| crystal | case | theory | off-centre displacement of the La atom at charge +2 [Å] |
|---|---|---|---|
| bixbyite Sc₂O₃ | La-for-Sc substitution (LaSc), site 8a, first coordination shell 6 × O, average site–O distance 2.12 Å | DD-RSH-CAM | 0.07 |